Computed values

Q: What does vdW-DF-cx give for Au₂Lu (space group P6/mmm) (uniaxial strain ε = +3.6% along [0001])?
A: The density of states within about 0.2 eV of the Fermi level is 0.587 states/eV per atom, the mean Fermi velocity is 6.123 10⁵ m/s and the uniaxial stress, positive in tension is 4.478 GPa.

Q: What does r²SCAN give for FeO₆Sr₂Zn (space group Fm-3m) (P = 6 GPa)?
A: The density of states within about 0.2 eV of the Fermi level is 0.422 states/eV per atom, the spin polarisation near the Fermi level is -87.59 % and the largest spin moment on one atom is 2.468 μB.

Q: What does r²SCAN give for ClF₃V (space group Pm-3m) (remark: doubtful: the run may have ended in a false, metastable or unconverged electronic or spin state)?
A: The density of states within about 0.2 eV of the Fermi level is 1.651 states/eV per atom and the spin polarisation near the Fermi level is 13.60 %.

Task: estimate the r²SCAN result for Co₄FeGa₃ (space group P4/mmm).
Answer: density of states within about 0.2 eV of the Fermi level 0.295 states/eV per atom, spin polarisation near the Fermi level 42.76 % and largest spin moment on one atom 3.015 μB

Task: estimate the HSE result for PdTa (space group P4/nmm) ((001) biaxial strain, ε = +1.5%).
Answer: density of states within about 0.2 eV of the Fermi level 0.337 states/eV per atom and mean Fermi velocity 7.023 10⁵ m/s

Task: estimate the HSE result for SbSc₄Te₄ (space group C2/m) (uniaxial strain ε = -2% along [001]).
Answer: density of states within about 0.2 eV of the Fermi level 0.254 states/eV per atom, energy relative to the unstrained cell 2.200 meV/atom and uniaxial stress, positive in tension -1.296 GPa

Q: What does r²SCAN give for CaLaAg2Pb2 (space group P-3m1) (on the lattice of CaLaCu2Pb2)?
A: The density of states within about 0.2 eV of the Fermi level is 0.419 states/eV per atom.

Task: estimate the MGGAC result for AgFeGa₂Rh₄ (space group P4/mmm).
Answer: density of states within about 0.2 eV of the Fermi level 0.370 states/eV per atom, spin polarisation near the Fermi level -33.28 % and largest spin moment on one atom 3.446 μB

Q: What does HSE give for fcc Ir (space group Fm-3m) (+1.5% shear strain between [110] and [001])?
A: The density of states within about 0.2 eV of the Fermi level is 0.662 states/eV per atom and the mean Fermi velocity is 10.32 10⁵ m/s.

Task: estimate the r²SCAN result for CuGe₆Pt₃ (space group R-3m) (uniaxial strain ε = +3% along [0001]).
Answer: density of states within about 0.2 eV of the Fermi level 0.329 states/eV per atom, energy relative to the unstrained cell 7.586 meV/atom and uniaxial stress, positive in tension 4.498 GPa

Q: What does r²SCAN give for Al₄Co₅Cu (space group P4/mmm)?
A: The density of states within about 0.2 eV of the Fermi level is 0.519 states/eV per atom.

Task: estimate the r²SCAN result for InMn₅ (space group Cmmm) (remark: doubtful: it relaxed to a cell whose proportions differ from the given one's by over 8%).
Answer: density of states within about 0.2 eV of the Fermi level 0.513 states/eV per atom, spin polarisation near the Fermi level -30.40 % and largest spin moment on one atom 3.975 μB